Sr3Ge7Si5O27 (space group P1), Cr on Ge's site; the study of a defect (r2SCAN, against HSE06's band edges); ΔHf of the defect at EF = E_VBM + Eg/2 in its most favorable growth limit 0.44 eV
Cu2Zn2Ge3I12 (space group P-1); r2SCAN+rVV10; shear modulus 9 GPa; Young's modulus 24 GPa
OsSb₂Se (space group P2₁/c, no. 14); DFT (PBEsol); net magnetic moment μ 0.0 Bohr magnetons per atom
GdAg8CuHg14Ga8S32 (space group P1); DFT (r2SCAN); enthalpy of formation -0.5 eV per atom
ZnAlAsS (space group R3m, no. 160); DFT (r2SCAN); cell volume per atom 21 Å³ per atom
Ac₂ScN₃ (space group C2/c, no. 15); hybrid DFT (HSE06); calculated direct gap Eg^dir 2.65 eV; calculated energy gap including spin-orbit interaction 2.54 eV
LiAs₃O₈ (space group C2/m, no. 12); hybrid DFT (HSE06); calculated direct gap Eg^dir 2.76 eV; calculated energy gap including spin-orbit interaction 2.76 eV
rocksaline MgMoN₂, (101̄3) face; DFT (r2SCAN); surface energy σ 2.8 J/m2
LiTaB3 (space group R-3m); r2SCAN+rVV10; bulk modulus B 92 GPa
ScAuGe (space group F4̄3m, no. 216), (111) face; DFT (r2SCAN) (remark: may be polar); surface energy σ 1.4 J/m2
hafnium zirconate (HfZrO₄) (space group P2₁2₁2₁, no. 19); DFT (r2SCAN); calculated direct gap Eg^dir 4.21 eV
SbTe2F6 (space group P-1); DD-RSH-CAM with spin-orbit coupling; calculated energy gap 2.1 eV
TiAl2 (space group C2/m); DFT (PBEsol); shear modulus 84 GPa; Young's modulus 202 GPa
RaMo₆O₁₂ (space group P1, no. 1); hybrid DFT (HSE06); net magnetic moment μ 0.0 Bohr magnetons per atom
SrGeTeO₆ (space group P312, no. 149); DFT (r2SCAN); density ρ 5.24 g/cm³; E_hull (compound itself excluded from the hull) -58 meV per atom; crystal binding energy relative to isolated atoms 4.75 eV per atom
sodium pentafluoroorthotellurate (NaTeOF₅) (space group P1̄, no. 2); r2SCAN+rVV10; enthalpy of formation -2.2 eV per atom
Cd2ZnTeSe2 (space group P3m1); the study of doping limits (r2SCAN+rVV10, against HSE06's band edges); lowest Fermi level attainable by p-type doping, referenced to the VBM -0.30 eV; n-type doping limit below the conduction band minimum -0.48 eV
Na₁₆B₈O₂₁ (space group P1, no. 1); hybrid DFT (HSE06); enthalpy of formation -2.1 eV per atom
tetragonal PbVO₃, double counting: following, kelvin: 300; PBEsol+DMFT at 300 K, paramagnetic; DMFT spectral gap in the paramagnetic state 0.5 eV; largest long-time local moment (z component, paramagnetic DMFT) 1.01 Bohr magnetons; maximum instantaneous local moment along a single axis (DMFT) 1.57 Bohr magnetons
Co₂TaAl (space group P4/mmm, no. 123); r2SCAN, from the Fermi surface; directionally averaged Drude plasma energy 3.87 eV
MoReO₆ (space group Fm3̄m, no. 225); DFT (r2SCAN); shear modulus 131 GPa; Young's modulus 334 GPa
CdZnTe2 (space group I-42d), interstitial H; r2SCAN, against HSE06's band edges; donor ionization energy 0.71 eV; acceptor energy level EA measured from the top of the valence band 1.10 eV; distance of the deepest charge transition level from the closer band edge 0.71 eV; formation energy of H_i⁺ at the VBM 1.09 eV
TiMo₂Al (space group F4̄3m, no. 216); DFT (r2SCAN); cell volume per atom 16 Å³ per atom
MnSc2Hf2N5 (space group C2/m); DFT (r2SCAN); enthalpy of formation -1.8 eV per atom
ZnInAl₄As₅Te (space group Pmn2₁, no. 31); hybrid DFT (HSE06); hole Fermi surface complexity factor (HSE06) 1.2; minimum effective mass of holes over all directions at the HSE06 level 0.20 m_0; HSE06 hole effective mass along the heaviest direction 12.57 m_0; minimum same-k energy spacing between the topmost valence band and the next near the valence band maximum in HSE06 0.08 eV; assured hole Fermi surface complexity factor (HSE06) 1.2; assured m*_DOS,h (HSE06) 0.54 m_0
LaAl₄ (space group I4/mmm, no. 139); DFT (r2SCAN); cell volume per atom 21 Å³ per atom
Sr₃Hg₉TeS₁₁ (space group P1, no. 1); r2SCAN+rVV10; density ρ 6.76 g/cm³; E_hull (compound itself excluded from the hull) 39 meV per atom; crystal binding energy relative to isolated atoms 2.79 eV per atom
Ir₂Si₃S₃ (space group R3̄, no. 148); hybrid DFT (HSE06); calculated direct gap Eg^dir 2.14 eV
3C-gallium(III) phosphide; the study of doping limits (r2SCAN, against HSE06's band edges); n-type doping limit below the conduction band minimum -0.14 eV; lowest Fermi level attainable by p-type doping, referenced to the VBM -0.85 eV
Ca₂CuAlAs₂Se (space group P2/m, no. 10); DFT (r2SCAN); net magnetic moment μ 0.0 Bohr magnetons per atom
InSb₂Te₄ (space group R3̄m, no. 166); r2SCAN+rVV10; sliding energy barrier 2.42 meV/Å²; interlayer slip barrier (harder-to-shear interface if there are two) 2.42 meV/Å²
Ni₃Rh₂O₆ (space group C2/m, no. 12), (131) face, on: cation; r2SCAN+U (remark: with the H2O split); adsorption energy E_ads of H₂O on a surface metal or metalloid cation -1.18 eV; cation-site adsorption energy of H₂O relative to that of NH₃ 0.49 eV